{"compound": "4H-CSi", "system": "silver atom occupying a silicon lattice site, 4H polytype, charge -2, spin 1/2, on the hexagonal site of Si, about C1 symmetry, nucleus: C with 4 Si at 1.87 to 1.90 Å, 6.35 Å from the atom with the most spin", "method": "r²SCAN on HSE06 geometries", "remark": "in a test radical the isotropic part was over 25% off the all-electron value", "¹³C Fermi contact term a [MHz]": 16.0, "dipolar ¹³C hyperfine coupling constant T (A∥ = a_iso + 2T) [MHz]": 5.66}